crystal & space group & system & method & remark & result \\
\hline
amorphous Si₄O₅N₂ with one added Li atom & - & in charge state +1, E_F = (E_VBM + E_CBM)/2, averaged over the most favourable site per cell & PBEsol on r2SCAN geometries & not checked against measurements; a learned potential made the glass & E_sol vs. bulk Li -1.39 eV; solution energy relative to an isolated Li atom -3.07 eV \\
orthorhombic RhSi & Pnma, #62 & Nᵢ, N incorporated from NH₃ with loss of H₂, at its preferred site coordinated to 3 Si and 1 Rh & r2SCAN+rVV10 on rescaled r2SCAN geometries & not checked against measurements & heat of solution without zero-point correction 2.99 eV; energy of solution corrected for zero-point vibrations using r2SCAN frequencies 2.58 eV \\
a-C:H (36 at.% H, C₉₆H₅₄) & - & one NO molecule, deepest energy well in a single cell, centered 2.64 Å from the closest atom of the undisturbed matrix, with a closest contact of 2.37 Å between N and H & r2SCAN on r2SCAN+rVV10 geometries & not checked against measurements; the glass is a bond-switching model; the search can miss sites where the gas takes an electron or reacts & insertion energy (from the gas phase, negative when bound) -0.13 eV \\
amorphous WN with one added Be atom & - & seeded in the largest open-volume sites and relaxed, site-averaged & DFT-r2SCAN & not checked against measurements; a learned potential made the glass; the glass settled further at some sites & E_sol vs. bulk Be -0.79 eV \\
H-free amorphous silicon oxycarbide with 9 at.% C (Si₄₂C₁₀O₆₄ model) & - & one CO2 molecule, at the minimum-energy site of one simulation cell, centre 2.97 Å from the closest atom of the guest-free glass, closest contact O···O = 2.96 Å & r2SCAN on r2SCAN+rVV10 geometries & not checked against measurements; the glass is a bond-switching model; for the intact gas, which may also react with the glass & insertion energy (from the gas phase, negative when bound) -0.15 eV \\
single Al atom inserted into an amorphous SiCN:H network with 39 at.% H & - & in charge state +3, E_F = (E_VBM + E_CBM)/2, averaged over the most favourable site per cell & r2SCAN+rVV10 on r2SCAN geometries & not checked against measurements; the glass is a bond-switching model; the glass settled further in some cells & E_sol vs. bulk Al 4.75 eV; solution energy relative to an isolated Al atom 1.01 eV \\
PSG with a 1:8 P:Si atomic ratio (modeled as Si₃₂P₄O₇₄) & - & one HF molecule, deepest energy well in a single cell, centered 2.23 Å from the closest atom of the undisturbed matrix, with a closest contact of 1.48 Å between H and O & r2SCAN+rVV10 & not checked against measurements; the glass is a bond-switching model & insertion energy (from the gas phase, negative when bound) -0.73 eV; zero-point correction to the dissolution energy 0.07 eV \\
hexagonal TaN & P6̄2m, #189 & V_Ta–Cl complex, minimum-energy V_Ta site, Cl neighbors: 1 Ta + 6 N, incl. E_f(V_Ta), μ_Cl from Cl₂(g), μ_Ta from elemental Ta & PBEsol on rescaled r2SCAN geometries & not checked against measurements & heat of solution without zero-point correction 5.79 eV; energy of solution corrected for zero-point vibrations using r2SCAN frequencies 5.82 eV \\
cubic Ni₃Si & Pm3̄m, #221 & V_Ni–C complex, C with 5 neighboring Ni, incl. vacancy formation, μ_C from CH₄ with H₂ released, μ_Ni from pure Ni & DFT-r2SCAN & not checked against measurements & heat of solution without zero-point correction 3.94 eV; E_sol (with ZPE) 3.41 eV \\
amorphous SiO₂ with one added Na atom & - & in charge state +1, E_F = (E_VBM + E_CBM)/2, averaged over the most favourable site per cell & r2SCAN+rVV10 on r2SCAN geometries & not checked against measurements; a learned potential made the glass & E_sol vs. bulk Na -1.94 eV; solution energy relative to an isolated Na atom -3.08 eV \\
B- and P-doped silica glass with B:P:Si = 3:2:14 (simulated as Si₂₈B₆P₄O₇₅) & - & one N2 molecule, deepest energy well in a single cell, centered 2.82 Å from the closest atom of the undisturbed matrix, with a closest contact of 2.91 Å between N and O & r2SCAN on r2SCAN+rVV10 geometries & not checked against measurements; the glass is a bond-switching model & insertion energy (from the gas phase, negative when bound) 0.05 eV \\
interstitial Ru atom in organosilicate glass (SiCOH) with one methyl per three Si atoms & - & q = 0, average of the lowest-energy sites of the cells & DFT-r2SCAN & not checked against measurements; the glass is a bond-switching model & E_sol vs. bulk Ru 4.21 eV; solution energy relative to an isolated Ru atom -2.06 eV \\
an extra Ni atom in amorphous SiO2 & - & charge -1, Fermi level at mid-gap, mean over cells' lowest sites & HSE06 on r2SCAN geometries & not checked against measurements; a learned potential made the glass & solution energy relative to an isolated Ni atom 0.95 eV \\
one Ba interstitial in FSG (SiOF) with 7% F & - & in charge state +1, E_F = (E_VBM + E_CBM)/2, averaged over the most favourable site per cell & PBEsol on r2SCAN geometries & not checked against measurements; the glass is a bond-switching model & E_sol vs. bulk Ba -1.13 eV; solution energy relative to an isolated Ba atom -3.24 eV \\
a-SiO₂ with one OH per six Si and one extra Ru atom & - & in charge state -1, E_F = (E_VBM + E_CBM)/2, averaged over the most favourable site per cell & HSE06 on r2SCAN geometries & not checked against measurements; the glass is a bond-switching model & solution energy relative to an isolated Ru atom 0.36 eV \\
orthorhombic TiSi₂ & Fddd, #70 & Geᵢ & optB86b-vdW on r2SCAN geometries & not checked against measurements; it pushes an atom of Si off its site & impurity formation energy of Ge with μ_Ge = E_bulk(Ge) 2.56 eV \\
NiAl & Pm-3m & Si on Al's site & PBEsol on r2SCAN geometries & not checked against measurements & dissolution energy of Si with elemental bulk Si and Al as reference states 0.13 eV \\
amorphous SiO₂ with one added Sr atom & - & in charge state +2, E_F = (E_VBM + E_CBM)/2, averaged over the most favourable site per cell & PBEsol on r2SCAN geometries & not checked against measurements; a learned potential made the glass & E_sol vs. bulk Sr -2.29 eV; solution energy relative to an isolated Sr atom -4.10 eV \\
extra Al atom in borophosphosilicate glass with 3 B and 2 P per 14 Si & - & in charge state +1, E_F = (E_VBM + E_CBM)/2, averaged over the most favourable site per cell & PBEsol on r2SCAN geometries & not checked against measurements; the glass is a bond-switching model & E_sol vs. bulk Al -1.55 eV; solution energy relative to an isolated Al atom -5.36 eV \\
tetragonal TiAl₃ & I4/mmm, #139 & Mg_Al, energetically preferred inequivalent site, rich-limit μ set by the bulk elements or by vacancies forming spontaneously, secondary compounds excluded & PBEsol on r2SCAN geometries & not checked against measurements & E_sol(Mg), Ti-rich, μ_Mg = E_bulk(Mg) 0.48 eV; E_sol(Mg), Al-rich, μ_Mg = E_bulk(Mg) 1.02 eV \\
a-SiCN:H (21 at.% H, Si₄₆N₃₂C₂₆H₂₈) & - & one HF molecule, deepest energy well in a single cell, centered 2.26 Å from the closest atom of the undisturbed matrix, with a closest contact of 1.64 Å between H and N & PBE0-D3(BJ) on r2SCAN+rVV10 geometries & not checked against measurements; the glass is a bond-switching model; for the intact gas, which may also react with the glass & insertion energy (from the gas phase, negative when bound) -0.61 eV \\
an extra La atom in amorphous SiOₓ with x = 1.5 & - & charge 0, mean over cells' lowest sites & HSE06 on r2SCAN geometries & not checked against measurements; the glass is a bond-switching model & solution energy relative to an isolated La atom -3.53 eV \\
hexagonal Re & P6₃/mmc, #194 & Cu_Re & PBEsol on r2SCAN geometries & not checked against measurements & impurity formation energy of Cu with μ_Cu = E_bulk(Cu) 0.78 eV \\
hydrogenated a-Si containing 10 atomic percent hydrogen (represented by H₁₂Si₁₀₈) & - & one NO molecule, deepest energy well in a single cell, centered 2.22 Å from the closest atom of the undisturbed matrix, with a closest contact of 2.40 Å between N and H & rev-vdW-DF2 on r2SCAN+rVV10 geometries & not checked against measurements; a learned potential made the glass; the search can miss sites where the gas takes an electron or reacts; for the intact gas, which may also react with the glass & insertion energy (from the gas phase, negative when bound) -0.16 eV \\